{"formula": "monoclinic BAl3N4", "sg": "#6", "xc": "optB88-vdW", "remark": "doubtful: it includes the strain energy of another functional's geometry", "formation energy [eV per atom]": -1.41}
{"formula": "PtPdZn2", "sg": "Pmmm", "xc": "PET-MAD-S 1.6 (machine-learned potential)", "formation energy [eV per atom]": -0.63}
{"formula": "orthorhombic VOClBr", "sg": "#44", "xc": "PBE+D3(BJ)", "formation energy [eV per atom]": -1.58}
{"formula": "tetragonal PtSi4", "sg": "#125", "xc": "PBEsol", "remark": "doubtful: it includes the strain energy of another functional's geometry", "formation energy [eV per atom]": -0.21}
{"formula": "cubic ZnCdIn4S8", "sg": "#216", "xc": "MACE-MPA-0 (machine-learned potential)", "formation energy [eV per atom]": -0.61}
{"formula": "trigonal TiSn2SiO8", "sg": "#156", "xc": "MACE-MPA-0 (machine-learned potential)", "formation energy [eV per atom]": -2.21}
{"formula": "Nb3WTe6S2", "case": "nanosheet", "xc": "SevenNet-0 (machine-learned potential)", "formation energy [eV per atom]": -0.60}
{"formula": "WMoSe4", "sg": "Pmma", "case": "sheet, 1 layer", "xc": "PET-OMat-S+D3(BJ) (machine-learned potential)", "formation energy [eV per atom]": -0.51}
{"formula": "trigonal PdNi", "sg": "#164", "xc": "MACE-MPA-0 (machine-learned potential)", "formation energy [eV per atom]": 0.08}
{"formula": "PdRuSi", "sg": "P-62m", "xc": "vdW-DF-C09", "remark": "doubtful: it includes the strain energy of another functional's geometry", "formation energy [eV per atom]": -0.39}
{"formula": "Al2PAs", "sg": "Pmn21", "xc": "PBE+D3", "formation energy [eV per atom]": -0.57}
{"formula": "tetragonal CsTlIBr2", "sg": "#123", "xc": "PBE", "formation energy [eV per atom]": -1.14}
{"formula": "monoclinic CoCu2", "sg": "#12", "xc": "PBEsol", "formation energy [eV per atom]": 0.12}
{"formula": "cubic YCuZn2", "sg": "#225", "xc": "rSCAN", "formation energy [eV per atom]": -0.22}
{"formula": "trigonal Al6AsP2Sb3", "sg": "#157", "xc": "PET-MAD-S 1.6 (machine-learned potential)", "formation energy [eV per atom]": -0.39}
{"formula": "In6Te3SeS2", "case": "nanosheet", "xc": "LAK", "remark": "doubtful: it includes the strain energy of another functional's geometry", "formation energy [eV per atom]": -0.61}